r2SCAN on r2SCAN+rVV10 geometries gives a surface Ru atom (bonded to H and 9 Ru; 1.2 Å below the adsorbate-free surface's top heavy atom; one of 2 alike) beside reacted GaEt3 (split into C4H10Ga (on Ru) and C2H5 (on Ru)) on Ru(0001), with a quarter layer of O in hcp hollows (2×2) (coverage 0.99 per nm²) (remark: other products may be lower) a Ru Bader charge (ground state) of 0.03 e and a Bader charge on Ru in the core-hole state, including the charge of the hole of -0.25 e.